First-principles data

With HSE06, we obtain for Ta2SeI6 (P-1, no. 2) a calculated least direct gap of 1.28 eV.

With HSE06, we obtain for Rb5BiO5 (P1, no. 1) a calculated least direct gap of 2.68 eV.